Simulation summary

Q: What does r²SCAN give for a Ga atom (bonded to 4 O at 1.84 to 1.90 Å) in amorphous In-Ga-O with In:Ga = 1:2 (melt-quench model no. 6, without defects) (remark: such values missed their lab check; a learned potential made the glass)?
A: The ⁷¹Ga quadrupolar coupling constant C_Q is 12.8 MHz and the η<sub>Q</sub> is 0.79.